First-principles data

crystal; symmetry; theory; remark; mixing enthalpy with respect to I4mm Cs₂BrClF₂ and I4mm Cs₂BrIF₂ [meV/atom]
orthorhombic Cs₄Br₂IClF₄; Amm2, no. 38; WC; doubtful: it includes the strain energy of another functional's geometry; 6.509